Calculated properties

Within ωB97X-D3(BJ), gas-phase protolytic ligand exchange between TiCl₄ and CH₃CH(CH₃)OH forming Ti(CH₃CH(CH₃)O)Cl₃ and HCl is found to have a 298 K reaction entropy at 1 bar of -7.7 J/(mol K).
the SnCl + SiCl₄ abstraction channel of the gas-phase SnCl₂ + SiCl₃ reaction was studied in ωB97X-D3(BJ), where its 298 K reaction entropy at 1 bar equals -39.8 J/(mol K) and its reaction zero-point energy change ΔE_ZPE equals 3.2 kJ/mol.
the exchange reaction MoF₅(g) + Al(N(CH₃)₂)3(g) → Mo(N(CH₃)₂)F₄(g) + Al(N(CH₃)₂)2F(g) was studied in ωB97X-D3(BJ), where its 298 K reaction entropy at 1 bar equals 7.1 J/(mol K) and its reaction zero-point energy change ΔE_ZPE equals 3.5 kJ/mol.
Within ωB97X-D3(BJ), the gas-phase abstraction Ru(EtCp)(dmpd) + F → Ru(cyclo[C(CHCH3)CHCHCHCH])(dmpd) + HF (dmpd: 2,4-dimethylpentadienyl) is found to have a 298 K reaction entropy at 1 bar of 33.2 J/(mol K) and a reaction zero-point energy change ΔE_ZPE of -14.0 kJ/mol.
the gas-phase addition WO2Cl2 + SiCl(CH3)3 → WO(Si(CH3)3(O))Cl3 was studied in ωB97X-D3(BJ), where its 298 K reaction entropy at 1 bar equals -172.3 J/(mol K) and its reaction zero-point energy change ΔE_ZPE equals 4.4 kJ/mol.
the gas-phase silylation Ir(hfac)(CO)2 + SiH4 → Ir(SiH3)(CO)2 + Hhfac (Hhfac: hexafluoroacetylacetone (enol), hfac: hexafluoroacetylacetonate) was studied in ωB97X-D3(BJ), where its 298 K reaction entropy at 1 bar equals 65.8 J/(mol K) and its reaction zero-point energy change ΔE_ZPE equals 7.4 kJ/mol.
the gas-phase protolysis GeCl4 + H2O2 → GeCl3OOH + HCl was studied in ωB97X-D3(BJ), where its 298 K reaction entropy at 1 bar equals 4.4 J/(mol K) and its reaction zero-point energy change ΔE_ZPE equals -9.7 kJ/mol.
Within ωB97X-D3(BJ), the gas-phase protolysis of the vanadium complex V(N(CH₃)₂)4 by HCOOH to give V(N(CH₃)₂)3(HCOO) + HN(CH₃)₂ is found to have a 298 K reaction entropy at 1 bar of 3.7 J/(mol K) and a reaction zero-point energy change ΔE_ZPE of 5.6 kJ/mol.